Computed values

| formula | symmetry | method | result |
|---|---|---|---|
| MgZr₃N₄ | I4/mmm, No. 139 | GGA-PBEsol | E_f -1.74 eV/atom |
| NaAlPo₂ | I4/mcm, No. 140 | r2SCAN+rVV10 | calculated band gap 1.24 eV |